clean (0001) facet of Ru, reaction Hf(NEtMe)4 → C12H31HfN4* + H* (by C-H scission; Hf(NEtMe)4 = tetrakis(ethylmethylamido)hafnium) at a full inhibitor layer of acetic acid (bound by AcOH → C2H3O2* + ½ H2; 7.6 per nm²), less one molecule per cell,, 1.57 nm² of surface per supercell
functional: rev-vdW-DF2//r²SCAN+rVV10
remark: not checked against measurements
ETS − E(separated reactants): 0.70 eV
Ea from the adsorbed state: 1.30 eV
transition-state energy difference between the inhibited and uninhibited surfaces (inhibited − uninhibited, each at its best site): 3.41 eV
final-state energy with products adsorbed, relative to reactants at infinite separation: 0.60 eV

β-Si3N4(0001) slab carrying 6.0 OH and 6.0 NH surface groups per nm², reaction Ru(tmm)(CO)3 → Ru(tmm)(CO)2* + CO (Ru(tmm)(CO)3 = tricarbonyl(trimethylenemethane)ruthenium) at a full inhibitor layer of (dimethylamino)trimethylsilane (bound by SiMe3(NMe2) + H* → SiC3H9* + C2H7N; 2.0 per nm²), 1.50 nm² of surface per supercell
functional: rev-vdW-DF2//r²SCAN+rVV10
remark: not checked against measurements; a higher saddle may lie on the way; an unconfirmed saddle; the slab has a lower form
ETS − E(separated reactants): 2.81 eV
Ea from the adsorbed state: 3.17 eV
transition-state energy difference between the inhibited and uninhibited surfaces (inhibited − uninhibited, each at its best site): 1.58 eV

a-SiO2 with a surface OH coverage of 4.1 per nm², reaction [C2H3O2]* + AlMe3 → Me* + [C2H3O2]AlMe2 (AlMe3 = trimethylaluminium) at a full inhibitor layer of acetic acid (bound by AcOH + OH* → C2H3O2* + H2O; 3.4 per nm²), less one molecule per cell,, 1.45 nm² of surface per supercell
functional: ωB97M-V//r²SCAN+rVV10
remark: not checked against measurements; from a constrained structure, not a true saddle; one patch of a glass that a learned potential made; the slab has a lower form
ETS − E(separated reactants): -0.01 eV
Ea from the adsorbed state: 1.09 eV

amorphous MoO3 with an OH density of 4.1 nm⁻², as a model of native Mo oxide, reaction [C2H3O2]* + HfCl4 → Cl* + [C2H3O2]HfCl3* at a full inhibitor layer of acetic acid (bound by AcOH + OH* → C2H3O2* + H2O; 4.1 per nm²), 1.46 nm² of surface per supercell
functional: r²SCAN+rVV10
remark: not checked against measurements; a lower path may exist; a structure isn't fully relaxed; from a constrained structure, not a true saddle; one patch of a glass that a learned potential made; other bonds change too; the reference layer relaxed to a lower form
ETS − E(separated reactants): -0.56 eV
Ea from the adsorbed state: 0.85 eV

a-Al2O3 with a surface OH coverage of 7.2 per nm², reaction [C2H5O]* + Ru(tmm)(CO)3 → [C2H5O]Ru(tmm)(CO)2* + CO (Ru(tmm)(CO)3 = tricarbonyl(trimethylenemethane)ruthenium) at a full inhibitor layer of ethanol (bound by EtOH + OH* → C2H5O* + H2O; 5.4 per nm²), less one molecule per cell,, 1.11 nm² of surface per supercell
functional: optB88-vdW//r²SCAN+rVV10
remark: not checked against measurements; a spectator ligand has slipped on or left its metal; from a constrained structure, not a true saddle; one patch of a glass that a learned potential made; the slab has a lower form; the true top may be higher
ETS − E(separated reactants): 1.29 eV
Ea from the adsorbed state: 2.22 eV

clean (110) facet of W, reaction Hf(NMe2)4 → C8H23HfN4* + H* (by C-H scission; Hf(NMe2)4 = tetrakis(dimethylamido)hafnium) at a full inhibitor layer of (dimethylamino)trimethylsilane (bound by SiMe3(NMe2) → SiC5H14N* + ½ H2; 2.0 per nm²), less one molecule per cell,, 1.48 nm² of surface per supercell
functional: rev-vdW-DF2//r²SCAN+rVV10
remark: not checked against measurements; an unconfirmed saddle
ETS − E(separated reactants): -1.47 eV
Ea from the adsorbed state: 0.31 eV
transition-state energy difference between the inhibited and uninhibited surfaces (inhibited − uninhibited, each at its best site): 1.57 eV

adsorbate-free amorphous HfO2, reaction MoO2Cl2 → MoO2Cl* + Cl* at a full inhibitor layer of butanethiol (bound by BuSH → C4H9S* + H*; 0.8 per nm²), 1.19 nm² of surface per supercell
functional: optB88-vdW//r²SCAN+rVV10
remark: not checked against measurements; an unconfirmed saddle; one patch of a glass that a learned potential made
ETS − E(separated reactants): -1.27 eV
Ea from the adsorbed state: 1.01 eV

amorphous LaAlO3, reaction La-O + NH3 → La-NH2 + H-O of one molecule with one La-O bond, at one 2.33 Å bond picked as typical, with the attacked La bonded to 7 O, and the leaving O to 1 Al and 2 La at angles of 98° and 131° to the bond
functional: r²SCAN+rVV10
remark: barely checked against measurements; a learned potential made the glass; other bonds change too; probably about 0.2 eV too low, to judge by coupled cluster on molecules; the search is unsure in glasses with a metal
relative TS energy ΔETS (w.r.t. the gas-phase reactant and guest-free glass): 1.69 eV
energy barrier relative to the most stable pre-reaction complex at the bond: 0.24 eV

clean (110) facet of Mo, reaction Ru(EtCp)2 → C14H17Ru* + H* (by C-H scission; Ru(EtCp)2 = bis(ethylcyclopentadienyl)ruthenium) at a full inhibitor layer of 3-hexyne (bound by hexyne → C6H9* + ½ H2; 3.3 per nm²), less one molecule per cell,, 1.54 nm² of surface per supercell
functional: optB88-vdW//r²SCAN+rVV10
remark: not checked against measurements
ETS − E(separated reactants): -0.03 eV
Ea from the adsorbed state: 0.84 eV
transition-state energy difference between the inhibited and uninhibited surfaces (inhibited − uninhibited, each at its best site): 2.45 eV
final-state energy with products adsorbed, relative to reactants at infinite separation: -1.02 eV

clean (111) facet of Cu, reaction [C5HF6O2]* + Hf(NMe2)4 → NMe2* + [C5HF6O2]Hf(NMe2)3* (Hf(NMe2)4 = tetrakis(dimethylamido)hafnium) at a full inhibitor layer of hexafluoroacetylacetone (enol) (bound by Hhfac → C5HO2F6* + ½ H2; 2.7 per nm²), 1.48 nm² of surface per supercell
functional: rev-vdW-DF2//r²SCAN+rVV10
remark: not checked against measurements; from a constrained structure, not a true saddle
ETS − E(separated reactants): 1.20 eV
Ea from the adsorbed state: 1.70 eV

P-doped amorphous SiO2 (PSG) with eight Si atoms for every P atom (simulation cell Si32P4O74), reaction Si-O + NH3 → Si-NH2 + H-O of one molecule with one Si-O bond, representative scissile bond of 1.62 Å, attacked Si center 4-fold coordinated by O, departing O 2-fold by Si with a bond angle of 131°
functional: r²SCAN+rVV10
remark: barely checked against measurements; the glass is a bond-switching model; probably about 0.2 eV too low, to judge by coupled cluster on molecules
relative TS energy ΔETS (w.r.t. the gas-phase reactant and guest-free glass): 1.59 eV
energy barrier relative to the most stable pre-reaction complex at the bond: 1.88 eV

Si36F8O68 model of FSG (SiOF) containing 7 atom % F, reaction Si-O + NH3 → Si-NH2 + H-O of one molecule with one Si-O bond, at one Si–O–Si bridge of 123° chosen for a low-energy transition state and product, scissile bond 1.63 Å, 4 O around the attacked Si, 2 Si around the leaving O
functional: PBE0-D3(BJ) on r²SCAN+rVV10 geometries
remark: barely checked against measurements; the glass is a bond-switching model; probably about 0.2 eV too low, to judge by coupled cluster on molecules
relative TS energy ΔETS (w.r.t. the gas-phase reactant and guest-free glass): 0.39 eV